First-principles data

| formula | case | functional | remark | result |
|---|---|---|---|---|
| SiO2/Si0.75Ge0.25(001) strained to Si | O atom (bonded to 2 Si at 1.59 to 1.74 Å with an angle of 125°; 3.4 Å from the defect's centre; 1.4 Å into the amorphous SiO2 from the interface) at an O vacancy with added F (charge -1; 3.8 Å into the amorphous SiO2 from the interface) in a stack | PBEsol ΔSCF on HSE06 geometries | atoms' shifts narrowly missed their lab check; one small model of the interface; the alloy is an ordered stand-in | core-level O 1s binding-energy shift (relative to the mean line inside the amorphous SiO2 without the defect) -1.92 eV; initial-state part of the O 1s shift (relative to the mean line inside the amorphous SiO2 without the defect) -0.73 eV; final-state (screening) part of the O 1s shift (relative to the mean line inside the amorphous SiO2 without the defect) -1.19 eV |
| AlN, layered hexagonal, buckling suppressed by constraint, Lu dopant on 4.17% of cation sites | stress-free, one quasi-random Al46Lu2N48 cell | r2SCAN+rVV10 | not checked against measurements | energy relative to the wurtzite phase 212.1 meV per formula unit |